Simulation summary

Nb2IrS6 (space group C2/m), sheet, 1 layer | rev-vdW-DF2 | density of states within about 0.2 eV of the Fermi energy 0.159 states/eV per atom
(110)-oriented tetragonal Pt5Ti3 surface (space group P4/mmm), 4.7 Å thick film | HSE06 | density of states within about 0.2 eV of the Fermi energy 0.441 states/eV per atom
Y2RuF2 (space group I4/mmm) | r2SCAN | density of states within about 0.2 eV of the Fermi energy 0.202 states/eV per atom
Bi2AsS (space group R-3m), (11-20) surface, 4.0 Å film | LDA | density of states within about 0.2 eV of the Fermi energy 0.368 states/eV per atom
(100)-oriented tetragonal CuUSb2 surface (space group P4/nmm), 8.6 Å thick film | PBEsol | density of states within about 0.2 eV of the Fermi energy 2.072 states/eV per atom | DOS spin polarization near E_F 75.30 % | maximum site-projected spin moment 2.175 μ_B
tetragonal AlAg4 (space group I4/m) | HSE06 | density of states within about 0.2 eV of the Fermi energy 0.241 states/eV per atom
(010)-oriented monoclinic RuLaSi2 surface (space group P2_1/m), 8.2 Å thick film | r2SCAN | density of states within about 0.2 eV of the Fermi energy 0.499 states/eV per atom
(001)-oriented tetragonal Pt2Fe surface (space group I4/mmm), 5.7 Å thick film | HSE06 | density of states within about 0.2 eV of the Fermi energy 0.397 states/eV per atom | DOS spin polarization near E_F -27.37 % | maximum site-projected spin moment 3.587 μ_B
Fe3Co4, (001) film, about 10 Å thick ({100} on the underlying cubic axes), with Ni for the outermost Co | LDA | density of states within about 0.2 eV of the Fermi energy 1.037 states/eV per atom | DOS spin polarization near E_F -72.22 % | maximum site-projected spin moment 2.619 μ_B
(11-20)-oriented hexagonal Ta4CN3 surface (space group P-6m2), 4.4 Å thick film | r2SCAN | density of states within about 0.2 eV of the Fermi energy 0.927 states/eV per atom
(010)-oriented monoclinic Al4Ni2NbTa surface (space group Cm), 5.6 Å thick film | r2SCAN | density of states within about 0.2 eV of the Fermi energy 0.735 states/eV per atom
In2CuLa, (001)-cut slab, thickness ≈ 11 Å, indices referred to the ordered cell, Cd substituted for the outermost In | LDA | density of states within about 0.2 eV of the Fermi energy 0.674 states/eV per atom
BaCaIrGa (space group R3m), (11-20) surface, 6.5 Å film | PBEsol | density of states within about 0.2 eV of the Fermi energy 0.773 states/eV per atom
(100)-oriented tetragonal Al3CoRu2 surface (space group P4/nmm), 4.1 Å thick film | r2SCAN | density of states within about 0.2 eV of the Fermi energy 0.843 states/eV per atom | DOS spin polarization near E_F -17.08 % | maximum site-projected spin moment 1.588 μ_B
Co2PtAl3 (space group P4/mmm) | HISS | density of states within about 0.2 eV of the Fermi energy 0.168 states/eV per atom
tetragonal Al4CoSc2Ge2 (space group I4/mmm) | HSE06 | density of states within about 0.2 eV of the Fermi energy 0.192 states/eV per atom
monoclinic Mo2Ta2C3 (space group C2/m) | HSE06 | density of states within about 0.2 eV of the Fermi energy 0.294 states/eV per atom
(110)-oriented tetragonal Rh4ZrSc5 surface (space group P4/mmm), 6.8 Å thick film | PBEsol (remark: doubtful) | density of states within about 0.2 eV of the Fermi energy 0.821 states/eV per atom
monoclinic SnIrS4 (space group C2/m), isolated sheet, 2 ML | HSE06+D3(BJ) | density of states within about 0.2 eV of the Fermi energy 0.447 states/eV per atom
(010)-oriented monoclinic Cu2Au4Ba3 surface (space group C2/m), 9.2 Å thick film | HSE06 | density of states within about 0.2 eV of the Fermi energy 0.286 states/eV per atom
(10-10)-oriented rhombohedral Ni3PdSc4 surface (space group R-3m), 5.2 Å thick film | LDA | density of states within about 0.2 eV of the Fermi energy 0.743 states/eV per atom
(001)-oriented monoclinic Al2Fe8Si surface (space group C2/m), 5.3 Å thick film | N12 | density of states within about 0.2 eV of the Fermi energy 0.938 states/eV per atom | DOS spin polarization near E_F -40.37 % | maximum site-projected spin moment 2.563 μ_B
monoclinic Au3Pd2Ca2 (space group C2/m) | r2SCAN+SOC | density of states within about 0.2 eV of the Fermi energy 0.330 states/eV per atom
(100)-oriented tetragonal Ni2RhFe surface (space group I4/mmm), 8.9 Å thick film | HSE12s | density of states within about 0.2 eV of the Fermi energy 0.275 states/eV per atom | DOS spin polarization near E_F -12.05 % | maximum site-projected spin moment 3.676 μ_B
hexagonal AlCu5 (space group P-62m) | HSE06 | density of states within about 0.2 eV of the Fermi energy 0.219 states/eV per atom
ZrCuGa (space group F-43m) | LDA | density of states within about 0.2 eV of the Fermi energy 0.079 states/eV per atom
(110)-oriented monoclinic Co2Ir3W surface (space group C2/m), 5.1 Å thick film | HSE06 | density of states within about 0.2 eV of the Fermi energy 0.459 states/eV per atom | DOS spin polarization near E_F -0.80 % | maximum site-projected spin moment 2.474 μ_B
(110)-oriented tetragonal ZnW2Ti3 surface (space group P4/mmm), 4.5 Å thick film | PBEsol | density of states within about 0.2 eV of the Fermi energy 1.417 states/eV per atom
(110)-oriented gadolinium chromate(V) zircon surface, 7.6 Å thick film | r2SCAN (remark: doubtful: the average over energy may be far from the value at the Fermi level itself, and can even change the other way) | density of states within about 0.2 eV of the Fermi energy 0.338 states/eV per atom
(001)-oriented tetragonal Ag5Pd4 surface (space group I4/mmm), 6.0 Å thick film | HSE12s (remark: doubtful) | density of states within about 0.2 eV of the Fermi energy 0.252 states/eV per atom
tetragonal Au3Ni (space group P4/mmm) | r2SCAN | density of states within about 0.2 eV of the Fermi energy 0.512 states/eV per atom | average band velocity magnitude at E_F 5.638 10⁵ m/s
(10-10)-oriented trigonal PtCo4Ir surface (space group P-3m1), 9.0 Å thick film | HSE06 | density of states within about 0.2 eV of the Fermi energy 0.322 states/eV per atom | DOS spin polarization near E_F -12.00 % | maximum site-projected spin moment 2.359 μ_B